DFT results

Within r2SCAN, vanadium at a substitutional site in germanium is found to have a distance from the V atom to its nearest neighbour, Ge (charge -1) of 2.44 Å and a displacement of the V atom from the lattice site (charge -1) of 0.12 Å.